First-principles data

crystal  space group  case  method  remark  result
OH* → H* + O* bond scission on Si-terminated Mo3Si (110) pre-covered with 17.7 Si nm⁻²  -  1.35 nm² of surface per periodic cell  r2SCAN+rVV10//rev-vdW-DF2  the same calculation in rev-vdW-DF2 missed its lab check on clean surfaces' barriers; the search may have missed a lower arrangement of the layer; the barrier may be too low, as DFT didn't follow the whole path  barrier height from the adsorbed reactant to the transition state 0.97 eV; change in transition-state energy from the clean surface, with both energies relative to the gas -0.60 eV
adsorbate-free Y2O3(111) (bixbyite)  -  reaction YCl3(py)2* + 3 H* (on O) → Y vacancy holding 3 H + YCl3(py)2(g) (py = pyridine) at a top Y atom (originally bonded to 5 O), simulation cell with a 1.94 nm² cross-section parallel to the surface  rev-vdW-DF2//r2SCAN+rVV10  not checked against measurements; a state may be metastable  desorption energy of the volatile etch product 5.29 eV
HfO2 on Si(001)  -  Hf atom (bonded to 5 O at 2.02 to 2.18 Å; 2.1 Å from the defect's centre; 2.5 Å into the amorphous HfO2 from the interface) at an O vacancy (charge 0; 2.7 Å into the amorphous HfO2 from the interface) in a stack  HSE06 ΔSCF  atoms' shifts narrowly missed their lab check; one small model of the interface; the frozen core made Hf's shifts 21% too large in test molecules  Hf 4f core-electron binding energy shift (ΔCEBE), zeroed at the interior average of the amorphous HfO2 film without the defect -0.63 eV
saddle point for gas-phase formation of SiH2ISiF2I from SiH2I2 and SiF2 by insertion  -  on the singlet potential energy surface  ωB97X-D3(BJ)  -  abs(ν_imag) 196 cm^-1; Hirshfeld partial charge summed over the first reactant's atoms 0.03 e
(-111)-oriented monoclinic HfO2 after surface hydroxylation (2.3 × 10¹⁴ terminal and 2.3 × 10¹⁴ bridging OH groups/cm²)  -  C atom (bonded to 2 C and 2 Co) of intact adsorbed dicobalt hexacarbonyl tert-butylacetylene, surface concentration Γ = 0.76 nm⁻²  HSE06 ΔSCF on r2SCAN+rVV10 geometries  not checked against measurements; less sure, as electrons probably drifted into a level that the hole pulls down  core-level C 1s binding-energy shift (relative to C bonded to 2 C and 2 Co in gaseous CCTBA) -0.13 eV
an extra Cl atom in amorphous Mo2C  -  mean over cells, at the highest saddle of the easiest endless path  r²SCAN  a learned potential made the glass  Cl–host nearest-neighbor distance 2.27 Å; number of nearest neighbors of Cl 6
beta-Ga2O3  C2/m  P on O's site, on the O site with 3 Ga neighbours at a mean 1.91 Å, net spin 0 μB at charge +1 and 1 μB at charge 0, in a metastable form at charge +1  r²SCAN  a lower electronic state was found; one charge is never the lowest (negative U); such energies were too low in their lab check  vertical optical transition energy for electron ionization at q = 0 2.85 eV
diamond cubic Si  #227  Se_Si–B_Si, charge 0, spin 1/2, about Cs symmetry, nucleus: Se with 1 B at 2.38 Å and 3 Si at 2.51 to 2.54 Å, part of the defect, 2.53 Å from the atom with the most spin  r2SCAN on HSE06 geometries  probably depends on the cell's size  spin density integrated over the atom's Voronoi cell 0.013 electrons
Ga on Si's site near the interface of pseudomorphic Si0.75Ge0.25 on Si(001)  -  2.1 Å into the Si0.75Ge0.25 from interface 1, at a site bonded to 4 Si, Fermi level at the VBM of Si0.75Ge0.25, against α-Ga and Si  HSE  one site in one model; a hybrid's energy for a metal is a doubtful reference; not checked against measurements  E^f (q = -1) 0.84 eV
alpha-quartz SiO2  P3221  Zr on Si's site next to interstitial Li, net spin 1 μB at charge 0 and 0 μB at charge -1  HISS  a lower electronic state was found; such values missed their lab check  vertical optical transition energy for electron ionization at q = -1 5.63 eV; vertical luminescence energy for valence-band hole capture, initial defect charge -1 3.34 eV
initially bare Cu(111), then modified (added I: 4.6 per nm²)  -  recoil ejection of CuI from the surface, kick along the outward normal to the group CuI as a whole with ligands that it shared with its neighbours, which has 9 Cu-Cu and 2 I-Cu bonds to the surface and whose Cu lies 2.22 Å below the highest atom, 0.66 nm² cell at 0 K  PBEsol on r2SCAN geometries  the same calculation in r2SCAN missed its lab check on differences between elements' cohesive energies  unrelaxed removal energy of neutral CuI (all atoms fixed) 5.01 eV
reaction Ni(acac)2(g) + SiH3N(CH3)2(g) → NiSi(s) + 2 Hacac(g) + CH3NCH2(g) + H2(g)  -  Hacac: acetylacetone (enol), acac: acetylacetonate  ωB97M-V with measured sublimation enthalpies and rev-vdW-DF2's formation energy of the solid  this method missed its lab check  ΔHr at 298 K -0.37 eV
aqueous-phase scission of the gallium–oxygen bond in Ga(OH)2(H2O)-OGa(OH)2(H2O) (a molecular model for Ga2O3) by H2SO4  -  3 additional explicit water molecules, 1 M preassociated etchant, incoming ligand binds to the metal first  PBE0-D3(BJ)/SMD//B3LYP-D4  this method missed its lab check; the metal has fewer neighbors than in many solids, so may react far more easily than its film; the metal may hold too few waters; ωB97M-V's barriers on metals are below measured ones; forms with a further bridge, which can be much lower, were left out  largest free energy barrier at 25 °C measured from the reactants or any preceding minimum 48.7 kJ mol⁻¹; log10(k_Eyring/s⁻¹) per bond at 25 °C with 1 mol/L pre-associated etchant 4.3
saddle point for the gas-phase TaI5 + Si2Cl6 → Ta(SiCl3)I4 + SiCl3I silylation reaction  -  on the singlet potential energy surface  ωB97X-D3(BJ)  -  abs(ν_imag) 149 cm^-1; internuclear distance R(Ta–Cl) of the additional bond between the two reactant fragments 2.57 Å; MBO(Ta–Cl) for the additional bond between reactants 1 and 2 0.53; Hirshfeld partial charge summed over the first reactant's atoms 0.24 e
MoCl4* on Cl-precovered Mo(321), 7.2 Cl nm⁻²  -  1.11 nm² of surface per periodic cell  rev-vdW-DF2  this method missed its lab check on clean surfaces; the layer rearranges into a higher form than its reference, and a lower one may exist; an adsorbed state may be short-lived; it may split as it lands  ΔE_ads (negative for stable adsorption) -3.32 eV; adsorption energy penalty vs. the clean surface (positive = weaker binding) 2.65 eV
otherwise clean AlN(10-10)  -  reaction Cl* + H* → HCl(g) (recombinative desorption) at two top atoms that face each other across a trough (Al-Cl and N-H), 1.23 nm² cell  HSE06-D3(BJ)//r2SCAN+rVV10  its k-points omit Γ, so the gap may be too wide  calculated E_gap (thin slab, incl. surface states, before reaction) 3.64 eV; vacuum-aligned highest occupied eigenvalue of the initial slab -6.34 eV; lowest unoccupied energy level of the starting slab with respect to vacuum -2.70 eV; calculated thin-slab band gap with surface states for the product surface after any gaseous product has desorbed 4.17 eV; top of the slab's occupied states referenced to vacuum after the step once any gaseous product has left -6.32 eV; position of the reacted slab's lowest empty electronic state relative to E_vac after release of any product gas -2.16 eV
interstitially incorporated Ni in amorphous SnO2  -  electron chemical potential at midgap  HSE06 on r2SCAN geometries  not checked against measurements; a learned potential made the glass  thermodynamically stable charge state 3 e
α-Al2O3  -  point defect Ag_i, spin magnetic moments of 0 and 1 μB in charge states +1 and 0, respectively  HSE  the same atoms are lower as another defect; one charge is never the lowest (negative U); such energies were too low in their lab check  vertical optical transition energy for electron ionization at q = 0 2.80 eV; vertical luminescence energy for valence-band hole capture, initial defect charge 0 5.32 eV
normal spinel MgAl2O4  -  point defect Y_Mg  r2SCAN with HSE06 band edges  a further charge may be stable; this method missed its lab check  most positive thermodynamically stable charge state 1 e; minimum stable charge state 0.00 e
4H-SiC  -  Be_Si–Al_Si, 4H polytype, charge 0, spin 1/2, on the hexagonal site of Si and the quasi-cubic site of Si, about Cs symmetry, nucleus: Al with 4 C at 1.95 to 2.08 Å, part of the defect, 4.46 Å from the atom with the most spin  HSE  the ground state is unsure; may be spin-contaminated; the isotropic part lacks core polarization  smallest-magnitude principal component of A(²⁷Al) 7.24 MHz; intermediate-magnitude principal value of the ²⁷Al hyperfine tensor 30.9 MHz; largest-magnitude principal component of A(²⁷Al) 31.7 MHz
amorphous In-Ga-O with In:Ga = 2:1  -  O atom (bonded to 2 In and 1 Ga; 3.17 Å from the defect) at interstitial H (charge +1; as a hydroxyl; nearest metals In at 2.6 Å, In at 2.6 Å, In at 2.8 Å, Ga at 2.8 Å and Ga at 3.0 Å)  LAK on r2SCAN geometries  such values missed their lab check; a learned potential made the glass  ¹⁷O C_Q 4.97 MHz
zinc-blende AlSb  -  Bi on Al's site  HSE  spin-orbit coupling matters here, and is left out  (0/+) CTL above the VBM 0.67 eV; (0/+) CTL below the CBM 1.08 eV
aqueous [Ge(H2PO4)(OH)(H2O)]  -  trigonal pyramidal, singlet, ligand bound by 1 phosphoryl O, protonated at phosphoryl O ×2; ligand, in any protonation state: phosphate  B3LYP-D4/C-PCM with no outer waters  -  harmonic frequency of the highest-energy normal mode 3794 cm^-1
reaction Rh(hfac)(CO)2* → Rh(CF3C(O)CC(CF3)O)(CO)2* + H* on Rh(211) precovered with 1.1 hfac per nm²  -  1.78 nm² cell, hfac: hexafluoroacetylacetonate  rev-vdW-DF2  this method missed its lab check on clean surfaces' barriers; a lower path, on which other bonds change too, may exist  barrier height from the adsorbed reactant to the transition state 1.75 eV; ETS relative to the gas-phase reactant -1.60 eV
diffusion of the pair of substitutional Mo and a vacancy on Al sites along the Σ3 (112)[1-10] symmetric tilt grain boundary in L12 Al3Sc  -  -  GGA-PBEsol  not checked against measurements  migration energy along [1-10] 2.44 eV; migration energy along [11-1] 2.43 eV; minimum migration barrier over directions, relative to the bulk value 0.47 eV; migration barrier in the easiest direction minus the bulk's, plus the segregation energy -0.71 eV
InGaZnO4  #10  H_i–V_In, cation-ordered model, 6-fold O-coordinated In site, mean neighbour distance 2.19 Å, spin moment 2 μB at charge +2 and 1 μB at charge +1  DD-r2SCAN  the same atoms are lower as another defect; such values missed their lab check  vertical emission energy for recombination of a conduction band electron with the defect in charge state +2 0.62 eV; vertical optical ionization energy, hole to the valence band, initial charge state +2 3.46 eV
gas-phase dissociation TiPh(OMe)3 → Ti(OMe)3 + Ph  -  -  B2GP-PLYP-D3(BJ)//ωB97X-D3(BJ)  not checked against measurements  energy required to break the bond at T = 0 K 3.06 eV
baddeleyite (ZrO2)  -  Si_Zr–F_O, charge 0, spin 1/2, on the O site with 4 Zr at a mean 2.21 Å, about C1 symmetry, nucleus: Si with 3 O at 1.66 to 1.68 Å, part of the defect and with the most spin  PBEsol on HSE06 geometries  this charge is never the stable one  spin density integrated over the atom's Voronoi cell 0.563 electrons
amorphous InGaZnO_x (In/Ga/Zn molar ratio 2/1/2)  -  Zn atom (bonded to 4 O; 3.44 Å from the defect) at an O vacancy with one H 2.9 Å away (charge -1; as H on metal; the missing O was bonded to 2 Ga and 1 Zn; the metals nearest to the vacant site are In at 2.1 Å, In at 2.1 Å, Zn at 2.2 Å, Zn at 3.3 Å and Ga at 3.4 Å)  r²SCAN  such values missed their lab check; a learned potential made the glass; it may ionize in a larger cell; metals trap two of the electrons, and in HSE06 such forms are almost never as stable as charge +1; includes a lasting rearrangement of the glass  zinc-67 quadrupolar coupling C_Q 35.2 MHz; ηQ 0.20
zincblende SiGe  #216  P_Si–P_Ge, an ordered alloy, charge +1, spin 1/2, about C3v symmetry, nucleus: P with 3 Si at 2.30 Å, part of the defect, 2.68 Å from the atom with the most spin  PBEsol on HSE06 geometries  -  spin density integrated over the atom's Voronoi cell 0.237 electrons
hydroxylated wurtzite ZnO(0001), with 5.6 bridging OH per nm²  -  recoil ejection of Zn from the surface, kick along the outward normal to the Zn atom, which has 4 Zn-O bonds to the surface and lies 2.37 Å below the highest atom, 1.08 nm² cell at 0 K, one trajectory after a recoil of 12.24 eV, the departing fragment being the kicked atoms with any ligands that hung on them, less any that have broken away  r2SCAN molecular dynamics  -  force pulling the departing fragment back at t = 8.8 fs 4.11 eV/Å; force pulling the departing fragment back at t = 17.8 fs 5.61 eV/Å; force pulling the departing fragment back at t = 28.23 fs 3.94 eV/Å; force pulling the departing fragment back at t = 41.73 fs 2.64 eV/Å; force pulling the departing fragment back at t = 56.73 fs 1.78 eV/Å; force pulling the departing fragment back at t = 73.23 fs 1.21 eV/Å
loss of H⁺ from the neutral complex [As(C4H4O6)(OH)] to give [As(C4H3O6)(OH)]⁻ in water  -  ligand, in any protonation state: L-tartrate  ωB97M-V/SMD//B3LYP-D4 with 12 explicit outer waters plus a DLPNO-CCSD(T) correction found without them  the same calculation in ωB97M-V/SMD missed its lab check; the method's mean absolute error on like measurements is 1.9 log units  dissociation constant (pKa, 25 °C) 5.4